We ran PBEsol+DMFT on NbO (Pm3̄m, cubic) (-0.5% uniaxial strain along [111]) and found that its largest lasting moment of a d shell in the paramagnet is 0.119 μB, its largest instantaneous moment of a d shell is 1.581 μB and its mass enhancement of the quasiparticles is 1.131.
When Ag₂ZnIn (I4̄m2, tetragonal) is calculated with r²SCAN, the density of states within about 0.2 eV of the Fermi level is 0.290 states/eV per atom, the mean Fermi velocity is 10.09 10⁵ m/s, the Drude plasma energy (mean over directions) is 7.333 eV, the Drude plasma energy (in the basal plane) is 7.751 eV, the Drude plasma energy (along c) is 6.418 eV and the resistivity times mean free path, ρλ (mean over directions) is 11.15 10⁻¹⁶ Ω m².
We ran r2SCAN+SOC on AcInTe₂ (P2₁/m, monoclinic) and found that its volume is 34.3 Å³/atom.
When GaAl4As2Bi3 (I-4m2) (on the lattice of GaAl4As2Sb3) is calculated with vdW-DF-cx, the theoretical band gap is 0.30 eV.